Computed values

[DFT-r2SCAN] Y2InGe2 (010) (space group Cmmm, no. 65): surface energy per unit area = 0.83 J/m²
[r2SCAN+rVV10] Zr8C2O (111) (space group C2/m, no. 12): workfunction = 3.36 eV
[DFT-r2SCAN] YPtAl (space group Pnma, no. 62): magnetization M = 0.00 μ_B/atom
[DFT-r2SCAN] ThIrPt2B (space group P4mm, no. 99): B0 = 209 GPa
[DFT-HSE06] CuInS2 (space group Pna21, no. 33): calculated E_gap = 1.34 eV; vs observed: CuInS2 (chalcopyrite): band gap = 1.5 eV (direct, rounded value)
[DFT-r2SCAN] La2Sn3 (space group P-1, no. 2): surface energy of the most stable facet and termination = 0.72 J/m²
[DFT-HSE06] Y3ScO6 (space group R-3, no. 148): formation energy = -3.73 eV atom⁻¹
[r2SCAN+rVV10] La7Ru3 (space group Pnma, no. 62): ρ = 7.29 g/cm^3, E_hull (compound itself excluded from the hull) = 5 meV per atom, cohesive energy = 5.24 eV atom⁻¹, electronic DOS g(EF) = 0.83 per eV per atom
[RPBE] Hf4BN2 (10-17) (space group R-3m, no. 166), slab: large: energy of hydrogen adsorption with the revised Perdew–Burke–Ernzerhof (RPBE) functional = -1.32 eV
[DFT-r2SCAN] YNiP (space group P63/mmc): ρ = 5.87 g/cm^3, E_hull (compound itself excluded from the hull) = -54 meV per atom, cohesive energy = 5.39 eV atom⁻¹, electronic DOS g(EF) = 0.47 per eV per atom
[DFT-r2SCAN] CsGeTaS5 (space group P-1): formation energy = -1.01 eV atom⁻¹
[r2SCAN+rVV10, against HSE06's band edges] PbS (space group Pnma, no. 62), In substitutional on Pb (In_Pb): donor level below the CBM = 0.56 eV, acceptor level above the VBM = 1.13 eV, deepest defect level measured from the nearest band edge = 0.56 eV
[DFT-r2SCAN] Ce3GaC (111) (space group Pm-3m, no. 221): workfunction = 3.23 eV
[DFT-r2SCAN] Ti8CO4 (space group P-4m2, no. 115): calculated E_gap = 0.00 eV
[RPBE] Fe2Zn3 (001) (space group I4/mmm, no. 139): energy of hydrogen adsorption with the revised Perdew–Burke–Ernzerhof (RPBE) functional = 0.25 eV
[DFT-r2SCAN] LaInS3 (space group Pnma): B0 = 78 GPa